First-principles data

Calculations on the transition state of the gas-phase oxidative addition PtCl2(CO) + Cl2 → PtCl4(CO) (singlet path) with ωB97X-D3(BJ) (remark: spin-contaminated) yield a length of the Cl-Cl bond being cleaved of 2.28 Å, a Mayer bond order for the chlorine–chlorine bond being cleaved of 0.69, a platinum–chlorine distance in the shorter forming bond of 2.32 Å, a Pt-Cl Mayer bond order of the shorter forming bond of 0.60, an interatomic distance of the longer forming Pt-Cl bond of 2.58 Å and a Mayer bond order, Pt-Cl, longer of the forming bonds of 0.41.